Computed values

(10-10)-oriented CuNb surface (space group P63/mmc), film thickness 10.3 Å by DFT-PBE => density of states within about 0.2 eV of the Fermi level 0.773 states/eV per atom
Ag (space group R-3m), (11-20) surface, 4.3 Å film by LDA (VWN) => density of states within about 0.2 eV of the Fermi level 0.256 states/eV per atom
ScNbC2 (space group R-3m) by DFT-r2SCAN (remark: without LO-TO splitting) => highest zone-center phonon frequency 705 cm⁻¹
Ga8Ca3 (space group Immm), zinc dopant on a gallium site (site 2 of 4), dopant: Zn, 6.25% by r²SCAN+SOC => density of states within about 0.4 eV of the Fermi level 0.314 states/eV per atom
Ti3AgCuTeP6O24 (space group R3) by LDA+U (remark: doubtful: it includes the strain energy of another functional's geometry) => energy of mixing from Cu2Ti3TeP6O24 and Ag2Ti3TeP6O24 in the R3 structure 7.272 meV/atom
Al2SeS (space group P-6m2) by PBE+D3(BJ) => lattice constant a 3.639 Å, lattice constant c 15.97 Å
CuSnO2 (space group P4mm) by DFT (LDA) => density of states within about 0.2 eV of the Fermi level 0.427 states/eV per atom, mean Fermi velocity 3.310 10⁵ m/s
GaIn5N6 (space group P3m1), neutral nitrogen vacancy defect (site 6 of 6), 36-atom supercell, referenced to the pure elements by MACE-MPA-0 (machine-learned potential) => formation energy 1.49 eV
GaNaGe2O6 clinopyroxene by HSE06@PBE => computed band gap 4.65 eV
(001)-oriented alpha-iron surface, film thickness 7.2 Å by DFT-PBEsol => spin polarisation near the Fermi level -38.15 %, largest spin moment on one atom 2.910 μB
Ni5Pt3Si8 (space group Pm) by DFT-PBEsol (remark: doubtful: it includes the strain energy of another functional's geometry) => formation energy -0.63 eV per atom
rhenium nitride tetrachloride (ReNCl4) (space group I4), neutral chlorine vacancy defect, 24 atoms per supercell by rev-vdW-DF2 (remark: doubtful: the moment doesn't fit the electron count, so bands are partly filled on this k-mesh) => net spin moment of the cell 0.777 μB, largest spin moment on one atom 0.264 μB
gallium(III) nitride (GaN), (10-10) facet, film thickness 8.4 Å by PW91 (remark: doubtful: it includes the strain energy of another functional's geometry) => surface energy 1.51 J/m²
GeBiSbTe4 (space group R3m) by r²SCAN+rVV10 => computed band gap 0.27 eV [measured: GeBiSbTe4 (trigonal, R-3m): band gap = 0.2 eV]
PbCaTe2 (space group R-3m) by DFT-PBE => computed band gap 1.48 eV
ZrBr (space group R-3m) by rev-vdW-DF2 (remark: doubtful) => density of states within about 0.2 eV of the Fermi level 0.181 states/eV per atom